Simulation summary

Compound & Symmetry & System & Theory & Remark & Result \\
\hline
Ga4PSb3 & Cm & -2.4% biaxial strain in the (001) plane, other dimensions held & CHGNet 0.3.0 (machine-learned potential) & - & lowest optical phonon frequency at Γ (imaginary shown as negative) 39.43 cm^-1 \\
Ru2Al3 & #139 & -1% uniaxial strain along [100] & PET-OMat-S (machine-learned potential) & - & average volume per atom 13.8 Å³ per atom \\
Sr2Au & #140 & - & SCAN & - & density of states N(E) averaged over approximately E_F ± 0.2 eV 0.801 states/eV per atom \\
BaRhCu2 & R-3m & - & r²SCAN & - & E_form -0.11 eV atom⁻¹ \\
TaCu3 & Pm-3m & - & GGA-PBEsol & without LO-TO splitting & ω_max(Γ) 179 cm^-1 \\
ScAlN2 & #141 & +1.5% biaxial strain in the (001) plane & optPBE-vdW & - & strain energy 4.772 meV/atom; ⟨σ_∥⟩ (tension positive) 4.991 GPa \\
RhAlF6 & R-3 & - & SCAN+rVV10 & doubtful: it includes the strain energy of another functional's geometry & E_form -2.88 eV atom⁻¹ \\
Ca2CdWO6 & #87 & at 6 GPa & WC & - & calculated direct gap E_g,dir 2.799 eV \\
calcium peroxide (CaO2) & #15 & - & r²SCAN & - & ε_s 9.0 \\
HfSnS2Se2 & #164 & -0.5% biaxial strain in the (0001) plane & DFT-LDA & doubtful: the gap is so narrow that the bands may be crossed or inverted & calculated direct gap E_g,dir 0.884 eV \\
NaAlSnTe4 & #82 & - & DFT-LDA & - & conduction-band effective mass 0.35 m₀ \\
RbNa2As & #166 & - & BEEF-vdW & - & C44 6.80 GPa; Poisson's ratio from the Hill-averaged bulk and shear moduli 0.183; polycrystalline longitudinal elastic wave velocity v_l 3.178 km s⁻¹; polycrystalline transverse sound velocity 1.979 km s⁻¹; Debye temperature from elastic constants 201.0 K \\